GGA-PBEsol predicts that La2MnZnAs2Se2 (space group P-4m2) (remark: not the ground state) has a ΔHf of -0.93 eV atom⁻¹.

TM gives As2SSe2 (space group R-3m) (remark: doubtful: it includes the strain energy of another functional's geometry) a ΔHf of -0.13 eV atom⁻¹.

r2SCAN+rVV10 predicts that Pb2GeBr6 (space group R-3m) has a ΔHf of -1.05 eV atom⁻¹.

LAK predicts that Pb4ZnS5 (space group I4) (remark: doubtful: the cell isn't fully relaxed) has a ΔHf of -0.76 eV atom⁻¹.

r2SCAN meta-GGA predicts that La2AsN (space group Imma) has a ΔHf of -1.44 eV atom⁻¹.

DFT-LDA predicts that MnAl6Sn2 (space group P-62m) has a ΔHf of -0.04 eV atom⁻¹.

GGA-PBEsol gives PuAl2 (space group P6/mmm) (remark: not the ground state) a ΔHf of -0.39 eV atom⁻¹. Experiment gives PuAl2 (Fd-3m) a formation enthalpy of -140 kJ/mol.

SevenNet-l3i5 (machine-learned potential) gives MnFe15 (space group Pm-3m) a ΔHf of -0.01 eV atom⁻¹.

SevenNet-0 (machine-learned potential) predicts that TaAg3 (space group Pm-3m) has a ΔHf of 0.41 eV atom⁻¹.

MACE-MPA-0 (machine-learned potential) predicts that Sr2Pb3O8 (space group C2/m) has a ΔHf of -1.73 eV atom⁻¹.

rev-vdW-DF2 predicts that CaAgTeBr (space group R-3m) has a ΔHf of -1.28 eV atom⁻¹.

DFT-LDA gives GeSeS (space group P4/mbm) (remark: doubtful: it includes the strain energy of another functional's geometry) a ΔHf of -0.09 eV atom⁻¹.

GGA-PBEsol gives ordered Hg0.75Mg0.25S0.25Te0.75 (space group R3m) a ΔHf of -0.29 eV atom⁻¹.

HSE06 hybrid DFT predicts that Nb5Se4 (space group I4/m) has a ΔHf of -0.85 eV atom⁻¹.

optB88-vdW predicts that Pt7In (space group Fm-3m) (remark: doubtful: it includes the strain energy of another functional's geometry) has a ΔHf of -0.15 eV atom⁻¹.

MACE-MPA-0 (machine-learned potential) gives ZrRu3N4 (space group Cmmm) a ΔHf of 0.07 eV atom⁻¹.

SCAN predicts that CaTlInPbI6 (space group R3) (remark: doubtful: it includes the strain energy of another functional's geometry) has a ΔHf of -1.10 eV atom⁻¹.

HSE06 hybrid DFT predicts that Ag2MgGeS4 (space group I-42m) has a ΔHf of -0.48 eV atom⁻¹.

SG4 predicts that Sc2Ti2Ir3 (space group R-3m) (remark: doubtful: it includes the strain energy of another functional's geometry) has a ΔHf of -0.82 eV atom⁻¹.

r2SCAN meta-GGA gives Pb3Cd2S2Te3 (space group Cm) (remark: doubtful: it includes the strain energy of another functional's geometry) a ΔHf of -0.50 eV atom⁻¹.

HSE06 hybrid DFT gives Mg2ZrAu (space group I4/mmm) (remark: doubtful: it includes the strain energy of another functional's geometry) a ΔHf of -0.30 eV atom⁻¹.

GGA-PBEsol predicts that Sc2AlNbO7 (space group C2/m) (C2/m order with 100% unlike pairs) has a ΔHf of -3.22 eV atom⁻¹.

r2SCAN meta-GGA predicts that Y3CuO (space group P4/mbm) has a ΔHf of -1.32 eV atom⁻¹.

DFT-LDA gives ordered In0.5Sc0.5BN2 (space group P3m1) a ΔHf of -0.57 eV atom⁻¹.